Calculated properties

compound  space group  system  method  result
barium thulium oxide (BaTm₂O₄)  Pnma  300 K  DFT-r2SCAN  lattice component of thermal conductivity (κ_l) 7.0 W/m·K; κ_L (isotopically pure) 7.1 W/m·K; phonon thermal conductivity κ_ph in grains of size 100 nm 4.6 W/m·K; thermal diffusivity of the lattice 3.0 mm²/s; constant-volume heat capacity 2.35 MJ/(m³ K); heat-capacity-weighted phonon–phonon linewidth in per cent of frequency 2.1
CaYAlO4  I4mm  holes  HSE06 + SOC  Seebeck coefficient at 600 K and a carrier concentration of 1e+18 cm⁻³ 678 μV/K; Seebeck coefficient at 600 K and a carrier concentration of 1e+19 cm⁻³ 480 μV/K; Seebeck coefficient at 600 K and a carrier concentration of 1e+20 cm⁻³ 284 μV/K; Seebeck coefficient at 600 K and a carrier concentration of 1e+21 cm⁻³ 128 μV/K